DFT results

With r2SCAN+rVV10 on r2SCAN geometries, we obtain for an extra Sr atom in fluorosilicate glass (SiOF) with 7% F (cell average, taking the minimum-energy configuration from each cell) (remark: not checked against measurements; the glass is a bond-switching model) a (0/2+) defect level above the top of the valence band of 4.15 eV.